formula; space group; method; remark; absorption threshold for vertical transitions at α = 1 μm⁻¹ [eV]; calculated absorption onset energy minus bandgap [eV]; absorption threshold for vertical transitions at α = 10 μm⁻¹ [eV]; direct optical absorption coefficient α at λ = 589 nm [per μm]; theoretical maximum power conversion efficiency of a 0.5 μm thick solar cell from direct absorption [%]
K₃Tl(SeO₃)₂; P-3, #147; r2SCAN shifted to the HSE06 gap; -; 4.58; 0.21; 4.65; 0.00; 0.0
K3Pm2YSe6; C2/m; r2SCAN+rVV10 shifted to the HSE06 gap; 4f levels left out; 3.36; 0.69; 3.48; 0.00; 1.6
MgAlF₅; P2₁2₁2₁, #19; r2SCAN shifted to the HSE06 gap; -; 9.91; 0.17; 10.57; 0.00; 0.0
Sr3TiGe2O9; P-3m1; r2SCAN shifted to the HSE06 gap; -; 4.59; 0.39; 4.80; 0.00; 0.0
AcIn(PO₄)₂; P-3, #147; r2SCAN shifted to the HSE06 gap; -; 6.78; 0.50; 7.69; 0.00; 0.0
Cu₂SO₄; Fddd, #70; r2SCAN+rVV10 shifted to the HSE06 gap; -; 3.72; 0.73; 4.23; 0.00; 0.9
Ag₂ZnI₄; Pmn2₁, #31; r2SCAN+rVV10 shifted to the HSE06 gap; -; 3.28; 0.08; 4.29; 0.00; 2.4
alpha-Ca(BH₄)₂; Fddd, #70; r2SCAN shifted to the HSE06 gap; -; 6.86; 0.57; 7.21; 0.00; 0.0
LiMnCrF₆; P-31c, #163; r2SCAN+U shifted to the HSE06 gap; -; 5.01; 0.04; 5.08; 0.00; 0.0
C24H16N2; Cm; r2SCAN+rVV10 shifted to the HSE06 gap; -; 3.73; 0.02; 3.74; 0.00; 0.5
CsSmTiS₄; P2₁/m, #11; r2SCAN+rVV10 shifted to the HSE06 gap; 4f levels left out; 3.26; 0.15; 3.44; 0.00; 2.5
C₁₂H₁₇NO₃; P-1, #2; r2SCAN+rVV10 shifted to the HSE06 gap; -; 4.90; 0.02; 4.93; 0.00; 0.0
KLiCdS₂; C2/m, #12; r2SCAN+rVV10 shifted to the HSE06 gap; -; 3.09; 0.06; 4.08; 0.00; 3.6
TlBH₄; Imm2, #44; r2SCAN shifted to the HSE06 gap; -; 4.88; 0.33; 5.41; 0.00; 0.0
CuSn(SO4)2; P-1; r2SCAN shifted to the HSE06 gap; -; 3.98; 0.09; 4.82; 0.00; 0.0
RbBi(SCN)₄; P2₁2₁2, #18; r2SCAN shifted to the HSE06 gap + SOC; -; 2.90; 0.05; 3.08; 0.00; 5.5
LiZnAsS4; I-4; r2SCAN shifted to the HSE06 gap; -; 3.50; 0.38; 3.68; 0.00; 1.2
RbNaUCl₆; P-31c, #163; r2SCAN+U shifted to the HSE06 gap; -; 4.87; 1.54; 4.93; 0.00; 0.2
BaBeCl4; P21/m; r2SCAN+rVV10 shifted to the HSE06 gap; -; 7.47; 0.23; 7.68; 0.00; 0.0
Lu₂Cu(SO₄)₂(TeO₃)₂; P-1, #2; r2SCAN shifted to the HSE06 gap; -; 4.71; 0.32; 6.34; 0.00; 0.0
C₁₀H₁₆N₂S₄; P-1, #2; r2SCAN+rVV10 shifted to the HSE06 gap; -; 4.08; 0.06; 4.52; 0.00; 0.0
CaPtO₃; R-3, #148; r2SCAN shifted to the HSE06 gap; -; 3.46; 0.03; 3.73; 0.00; 1.4
Fr₂Cu₃SnF₁₂; R-3m, #166; r2SCAN shifted to the HSE06 gap; -; 5.04; 0.38; 5.70; 0.00; 0.0
C₃H₅F₅N₂O₂V₂; P2₁, #4; r2SCAN+rVV10 shifted to the HSE06 gap; -; 4.46; 0.08; 7.37; 0.00; 0.0